1. w-AlN: PBEsol+D3(BJ) electron effective mass 0.30 m_e
2. MnFe4Ni3 (space group Pmm2): MACE-MPA-0 (machine-learned potential) formation energy 0.01 eV/atom
3. Fe2Co9Pd (space group P3m1), +1% uniaxial strain along [0001]: MACE-MPA-0 (machine-learned potential) volume 11.7 Å³/atom
4. Zr5In3 (space group Cmmm): HSE06 calculated band gap 0.00 eV
5. trigonal NbPtS<sub>6</sub>Sn (space group P3m1), at 1 GPa: LDA volume 18.5 Å³/atom
6. monoclinic PdPtTi<sub>10</sub> (space group C2/m): TM volume 16.3 Å³/atom
7. cubic Fe<sub>2</sub>MnPd (space group Fm-3m): PBEsol (remark: doubtful) lattice constant a 5.828 Å, mean distance to the nearest neighbour 2.524 Å, shortest distance from Pd to its first shell of neighbours 2.524 Å, longest distance from Pd to its first shell of neighbours 2.524 Å
8. tetragonal Ag<sub>4</sub>LiZn<sub>4</sub> (space group I4/mmm): PBEsol elastic constant C33 124.7 GPa, elastic constant C44 53.67 GPa, Poisson's ratio (Hill average) 0.370, longitudinal speed of sound in a polycrystal 3.931 km/s, transverse speed of sound in a polycrystal 1.787 km/s, elastic Debye temperature 243.4 K